First-principles data

Crystal, System, Functional, Remark, Result
"clean, 2×1-reconstructed (001) face of silicon", "band of the wag of BH2 bonded to two Ge (one mode per cell) at the reacting site after the step BH3(g) → BH2* + H* (at the two atoms of one dimer (bare Ge and bare Ge)), A_cell = 2.4 nm²", DFT-PBEsol, "not checked against measurements; the product may have lower forms; rough, from few k-points", "I_IR per cell (in-plane, x + y) 16 km/mol"
(101)-oriented alpha-cristobalite SiO2 with 4.9 Q3 Si-OH surface sites per nm², "band of the O-H stretch of OH bonded to Si (2 modes per cell) at the reacting site before the step O-H* + RuCp2 → O-Ru(C5H5)* + CpH, A_cell = 1.6 nm²", r²SCAN+rVV10, not checked against measurements, absolute IR intensity A per cell (E-field perpendicular to the surface) 8.9 km/mol